Computed values

amorphous InGaZnO4, O atom (bonded to 2 Ga and 1 Zn; 3.51 Å from the defect) at an O vacancy (charge 0; the missing O was bonded to 2 In, 1 Ga and 1 Zn; nearest metals Ga at 1.4 Å, In at 2.0 Å, Zn at 2.5 Å, In at 2.7 Å and Zn at 3.2 Å); HSE06 on r²SCAN geometries (remark: such values missed their lab check; a learned potential made the glass); quadrupole coupling C_Q of ¹⁷O 5.22 MHz